Computed values

H-transfer step from adsorbed SiH₃ to the Ni(111) surface, SiH₃* → SiH₂* + H*
functional: rev-vdW-DF2
remark: this method missed its lab check
energy barrier for the surface reaction from the adsorbed initial state: 0.03 eV

hafnium-doped In₂O₃ (Ia-3) containing 9.5×10²⁰ cm⁻³ of substitutional Hf_In (3.12% of that sublattice), periodic supercell, dopant charge state q = 0, site next to 6 O, undoped r2SCAN cell parameters, site point group 2, SOC not included
functional: HSE06 on r2SCAN geometries
remark: this method missed its lab check; another form is close in energy, and other methods may prefer it
increase in the optical gap ΔEg,opt (undoped host, rigid bands, equal electron density): 1.213 eV
optical effective mass of the undoped host in the rigid-band approximation at the same electron concentration: 0.375 mₑ
unscreened Drude plasma frequency of the pure host with equivalent rigid-band electron doping: 1.87 eV

As substituting for one Al atom at a depth of 4.7 Å in Al(111)
functional: RPBE on rescaled rev-vdW-DF2 geometries
remark: the same calculation in rev-vdW-DF2 missed its lab check on pure metals
substitution energy E_sub with AsH₃ gas minus 3/2 H₂ as the As reservoir and solid Al as the Al reservoir: 0.16 eV

gas-phase reaction Al(CH3O)I2 → AlHI2 + HCHO
functional: rev-vdW-DF2//PBE0-D3(BJ)
remark: not checked against measurements
reaction enthalpy ΔrH at T = 298 K: 203.5 kJ/mol

clean TiN (100) facet, reaction Mo(PhEt)2 → Mo(PhEt)* + PhEt* (Mo(PhEt)2 = bis(ethylbenzene)molybdenum) at a full inhibitor layer of butanal (bound by butanal → C4H7O* + ½ H2; 5.6 per nm²), lateral cell area: 1.78 nm²
functional: rev-vdW-DF2//r2SCAN+rVV10
remark: not checked against measurements; a structure isn't fully relaxed; a surface atom is drawn up, over an unknown barrier; from a constrained structure, not a true saddle; its electronic state is in doubt; the inhibitors move aside, over an unknown barrier
activation barrier relative to the adsorbed state: 8.36 eV

ZnTe (zinc telluride) (space group #216), Te-site O at the (111) ISF, charge state 0
functional: HSE06 on r2SCAN geometries
remark: not checked against measurements
ΔE_seg (site adjacent to the fault plane, nearest position, negative = segregation favored): -0.009 eV
segregation energy at the lowest-energy site near the fault (negative = bound): -0.012 eV

a-HfO₂ with a surface OH coverage of 6.7 per nm², reaction Mo(C6H6)2 → Mo(C6H6)* + C6H6, lateral cell area: 1.19 nm²
functional: r2SCAN+rVV10
remark: not checked against measurements; a structure isn't fully relaxed; one patch of a glass that a learned potential made
ΔE_rxn (separated reactants → adsorbed products): 0.22 eV
overall energy change of reaction from isolated reactants to isolated products: 0.76 eV

gas-phase ion-pair formation e⁻ + Ge(OEt)4 → Ge(OEt)3⁻ + OEt⁺ (rearranged) + e⁻
functional: r2SCAN-D4//ωB97X-D3(BJ)
remark: not checked against measurements
thermochemical threshold at 0 K: 7.53 eV

reaction Ni(tmeda)(C2H4)Cl* → Ni(tmeda)Cl* + C2H4* on Al/Ni-terminated NiAl(110), tmeda: tetramethylethylenediamine
functional: r2SCAN+rVV10//rev-vdW-DF2
remark: this method puts whole depositions too far uphill; a bond is so stretched that an adsorbate may be little more than its pieces
energy of reaction with all species adsorbed separately: -0.56 eV

Cl-terminated Si₀.₅Ge₀.₅(001)-(2×1), pseudomorphically strained to Si (−2.0%), reaction SiCl2(g) + Cl* → SiCl3* (insertion in a surface bond) at a surface Si atom, 2.36 nm² slab cell
functional: ωB97M-V//r2SCAN+rVV10 with a CCSD(T) cluster correction
remark: not checked against measurements; one random arrangement of the alloy
Ea from the adsorbed state: 0.55 eV
transition state energy with respect to the isolated reactants: 0.23 eV
barrier for the reverse reaction: 1.89 eV
energetic span of the reaction path (largest rise from any state to a later one): 0.55 eV

an O vacancy near the interface of HfO2 on Si(001), 0.3 Å into the amorphous HfO2 from interface 1, the upper (001) face of Si against HfO2, at a site bonded to 1 Hf + 2 Si, Fermi level at the VBM of Si, against O2 molecules
functional: r²SCAN
remark: one site in one model; not checked against measurements
E_form(q = +1): 5.69 eV

a bilayer of α-In2Se3-type Ga2Se3 (fourfold side down) on α-In2Se3-type Ga2Se3 (fourfold side up) in AcBbA BaAcB stacking, sites lettered from the bottom, anions in capitals
functional: rev-vdW-DF2
remark: not checked against measurements; sensitive to the choice of valence shells
interlayer distance between facing atomic planes: 3.255 angstrom

C₂F₆ on the bare copper (111) surface, molecularly adsorbed at 1.14 per nm²
functional: r2SCAN+rVV10
total Bader charge summed over the adsorbate atoms, net of nuclear charge: -0.06 e
adsorption-induced work function change: -0.19 eV

CH₄ on α-cristobalite SiO₂(101) with 2.4 trimethylsiloxy and 2.4 OH groups per nm², molecularly adsorbed at 0.61 per nm²
functional: CCSD(T)-corrected RPA+rSE//r2SCAN+rVV10
remark: not checked against measurements; one of several forms of this termination
energy of adsorption, negative when adsorption is favorable: -0.19 eV

gaseous CuF(OH), name: fluoro(hydroxo)copper
functional: B2GP-PLYP-D3(BJ)//ωB97X-D3(BJ)
remark: not checked against measurements; a ground state's spin is unsure
adiabatic ionization potential: 11.10 eV

the reactant complex of the gas-phase abstraction Rh(EtCp)(chd) + H → Rh(cyclo[C(CHCH3)CHCHCHCH])(chd) + H2, doublet; chd: 1,3-cyclohexadiene
functional: ωB97M-V//ωB97X-D3(BJ)
remark: not checked against measurements
enthalpy at 298 K with respect to the infinitely separated reactants: -116.6 kJ/mol